Calculated properties

BiNiNbO₅ in P1̄, #2 by r2SCAN+U -> number of electrons in occupied 6s states per Bi atom 1.7, occupied Bi 6s band center relative to the valence band maximum -8.27 eV, number of electrons in occupied 6p states per Bi atom 1.4, occupied Bi 6p band center relative to the valence band maximum -3.56 eV, number of electrons in occupied 3d states per Ni atom 8.2, occupied Ni 3d band center relative to the valence band maximum -2.39 eV
La₂MgPd₄P₃ in P4̄m2, #115 by r²SCAN -> mean La Bader volume 20.9 Å³, mean Mg Bader volume 6.1 Å³, mean Pd Bader volume 19.8 Å³, mean P Bader volume 19.2 Å³
RaAs in P-62m by r2SCAN+rVV10 -> calculated lowest direct bandgap 0.34 eV, calculated Eg (with SOC) 0.29 eV
Sc₂RuSi₂ in C2/m, #12 by r²SCAN -> imaginary part of the interband dielectric function at 3 eV 15, imaginary part of the interband dielectric function at 5 eV 9.1
MgIn₆WO₁₂ in P1̄, #2 by r2SCAN+U -> elastic modulus c24 -27.1 GPa, elastic modulus c25 -6.1 GPa, elastic modulus c26 2.7 GPa, elastic modulus c34 -6.9 GPa, elastic modulus c35 -22.3 GPa, elastic modulus c36 -8.8 GPa
Na3In3VCl8 in R-3m by r2SCAN+U+rVV10 -> volume per atom 26.7 Å³/atom
ScTaNi₂Pt₄ in Pmm2, #25 by r²SCAN -> shear modulus G 81.9 GPa, Young's modulus 218 GPa, Poisson's ratio ν 0.33, density ρ 15.9 g cm⁻³, bulk modulus B 218 GPa, universal elastic anisotropy (AU) 0.22
C₁₂H₁₀O₂S₂ in P2₁/c, #14 by HSE06 -> calculated lowest direct bandgap 3.87 eV, calculated Eg (with SOC) 3.80 eV